{"formula": "tetragonal YFe₂SiP", "sg": "I4mm", "xc": "r2SCAN meta-GGA", "theoretical band gap [eV]": 0.00}
{"formula": "rhombohedral Ti₂PdAl₃", "sg": "R-3m", "case": "on the lattice of Zr2PdAl3", "xc": "r2SCAN+D3(BJ)", "theoretical band gap [eV]": 0.00}
{"formula": "monoclinic Ti₄Te₃Se", "sg": "C2", "xc": "GGA-PBEsol", "theoretical band gap [eV]": 0.00}
{"formula": "wurtzite AlP", "case": "at 6 GPa", "observed": "AlP (F-43m) at ambient pressure: band gap = 2.45 eV (300 K)", "xc": "LDA (VWN)", "theoretical band gap [eV]": 1.75}
{"formula": "chalcopyrite CdGeP2", "sg": "I-42d", "case": "+0.5% biaxial strain in the (001) plane", "observed": "unstrained CdGeP2 (I-42d): band gap = 1.8 eV", "xc": "revTPSS", "theoretical band gap [eV]": 0.95}
{"formula": "monoclinic Lu₄PAsBiSb", "sg": "P2/m", "xc": "HSE06 hybrid DFT", "theoretical band gap [eV]": 0.00}
{"formula": "rhombohedral In₃AlPAs₃", "sg": "R3m", "case": "+3% uniaxial strain along [1-100], other dimensions held", "xc": "HSE06 hybrid DFT", "theoretical band gap [eV]": 0.80}
{"formula": "rhombohedral SnGe₃", "sg": "R3m", "case": "+1.5% biaxial strain in the (0001) plane, other dimensions held", "xc": "HSE06 hybrid DFT", "theoretical band gap [eV]": 0.00}
{"formula": "cubic NaRa₂O₆I", "sg": "Fm-3m", "xc": "DD-r2SCANH", "theoretical band gap [eV]": 5.62}
{"formula": "trigonal Ta₅W", "sg": "P-3m1", "case": "at 4 GPa", "xc": "DFT-LDA", "theoretical band gap [eV]": 0.00}
{"formula": "monoclinic PbS", "sg": "P2₁/m", "observed": "PbS (Fm-3m): band gap = 0.41 eV (direct)", "xc": "optB86b-vdW", "theoretical band gap [eV]": 0.50}
{"formula": "Ba2GeO4", "sg": "I4/mmm", "case": "+2% uniaxial strain along [001]", "xc": "HSE06 hybrid DFT", "theoretical band gap [eV]": 4.13}